Calculations on the beryllium–sulfur complex (Be_Ga–S_As) in CuAu-I ordered InGaAs2 (In and Ga in alternate (001) planes (the real alloy is mostly random), charge 0, atom: In with 3 As at 2.61 to 2.63 Å and 1 S at 2.64 Å, 2.6 Å from the defect) with r2SCAN ΔSCF (remark: such values missed their lab check, which had only other elements; one k-point can split like atoms by about 0.3 eV) yield a change in indium 3d binding energy from its perfect-crystal value of 0.37 eV, an initial-state term of ΔEB(In 3d) (defective minus perfect crystal) of 0.30 eV and a screening contribution to the In 3d binding-energy shift with respect to the pristine crystal of 0.07 eV. With r2SCAN+rVV10//rev-vdW-DF2, we obtain for SiF4 adsorbed on the Si-terminated HfSi(210) surface (b < c < a) (remark: the same calculation in rev-vdW-DF2 missed its lab check) an Ead (negative = bound) of -0.50 eV and a formation energy taking HF(g), SiH4(g) and H2(g) as reference states of -6.03 eV. With PBEsol ΔSCF on r2SCAN+rVV10 geometries, we obtain for a surface Zn atom (bonded to 3 S, and to N of the adsorbate; 0.2 Å below the adsorbate-free surface's top heavy atom) beside intact adsorbed aniline on bare zinc-blende ZnS(110) (adsorbate coverage of 0.82 per nm²) (remark: its lab check passed, but had no case like this) a Zn 2p3/2 chemical shift referenced to the substrate's own Zn 2p3/2 line of -0.18 eV. With r2SCAN-D4/SMD//B3LYP-D4, we obtain for the aqueous cleavage of the Si-Si bond of Si(OH)2-Si on an edge of a ten-atom cage cut from silicon and capped with H, as on a (100) face (a cluster model of silicon) by F⁻ with NH4⁺ (3 further explicit waters, etchant at 1 mol/L, its parts already together, associative path) (remark: this method missed its lab check; the change with temperature is unreliable) a log10 of the per-bond transition state theory rate in s⁻¹ at 80 °C with 1 M preformed etchant complex of 6.0. With TASK on r2SCAN geometries, we obtain for InGaZnO4:Ge (R3m) at a doping concentration of 4.9×10²⁰ cm⁻³ (4% of Ga replaced) (non-SOC calculation, crystal with distinct Ga and Zn layers, ordered array of charge-neutral dopants, undoped lattice constants from r2SCAN) (remark: the same calculation in HSE06 missed its lab check) a height of the Fermi level above the valence band top of 3.321 eV, an increase in the optical gap ΔEg,opt of 0.659 eV, a m*_opt (electrons) of 0.366 mₑ and a Drude plasma frequency of 1.36 eV. With TASK, we obtain for an O vacancy with added H near the Al2O3/As-terminated In0.5Ga0.5As(001) interface (1.0 Å into the amorphous Al2O3 from interface 1, the upper (001) face of In0.5Ga0.5As terminated in arsenic, against Al2O3) (remark: one site in one model; the same calculation in HSE06 missed its lab check) a (+1/-1) charge transition level above the VBM of In0.5Ga0.5As of 0.66 eV. Calculations on a wurtzite-phase AlN(0001) film with top and bottom HfN(110) electrodes shorted together (MFM stack with abrupt interfaces, single-domain FE of 8 cation layers, rock-salt-phase HfN strained to the FE lattice) with r2SCAN+rVV10 (remark: not checked against measurements) yield a ratio of the out-of-plane polarization in the middle of the film to that of the bulk of 97 %. Calculations on an O atom (bonded to 3 Ga; 2.86 Å from the defect) at an O vacancy holding one H (charge -1; as H on metal; the missing O was bonded to 3 Ga; nearest metals Ga at 1.9 Å, Ga at 2.2 Å, Ga at 2.5 Å, Ga at 2.5 Å and Ga at 2.9 Å) in amorphous In-Ga oxide (In:Ga = 1:2) with r²SCAN (remark: not checked against measurements; a learned potential made the glass; metals trap two of the electrons, and in HSE06 such forms are almost never as stable as charge +1; includes a lasting rearrangement of the glass; without the cell's charged background, about 0.2 eV higher per unit of positive charge; with the core hole its sign may differ) yield an O 1s binding energy shift in the initial-state approximation, relative to the O mean in the pristine film of 0.03 eV and an initial-state O 1s core-level binding energy shift relative to the same atom in the defect-free structure of -0.16 eV. With PBE0-D3(BJ)/SMD//B3LYP-D4, we obtain for the aqueous reaction H3PO4 + Sc(OH)2(NHScF(OH)(H2O))(H2O) → ScF(OH)(OP(O)(OH)2)(H2O) + Sc(OH)2(NH2)(H2O) (solutes in molecular (undissociated) form, 1 M in pure water, implicit solvation only) (remark: checked against only a few measurements) a free-energy change ΔG from reactants to products at 25 °C of -96.3 kJ mol⁻¹. With r2SCAN-D4//ωB97X-D3(BJ), we obtain for the gas-phase dissociative ionization e⁻ + BCl2(NC4H8) → BCl(NC4H8)⁺ + Cl + 2 e⁻ (ligand: pyrrolidino) (remark: not checked against measurements) a 0 K thermochemical limit for the reaction of 11.39 eV. With rev-vdW-DF2, we obtain for the reaction Al(CH3CH(CH2)CH3)3* + ZrCp2Cl2* → Al(CH3CH(CH2)CH3)3Cl* + ZrCp2Cl* on Al-terminated D023-ZrAl3(110) (remark: a reactant or product has no intact minimum) a Zr-Cl bond length in the transition state (breaking bond) of 3.61 Å, an aluminum-chlorine distance in the activated complex (bond being formed) of 2.28 Å, an absolute value of the transition-state imaginary frequency, frozen slab of 77 cm^-1 and a net Bader charge of the adsorbate at the transition state of -0.80 e. Calculations on the carbon–nitrogen complex (C_Ge–N_Ge) in diamond-cubic Ge (exp. lattice, q = -1, C3v) with HSE (remark: the cell may be too small) yield a mean C–Ge distance over 3 neighbors of the defect C atom in a 64-site cell with one k-point of 1.933 Å and a mean N–Ge distance over 3 neighbors of the defect N atom in a 64-site cell with one k-point of 1.931 Å.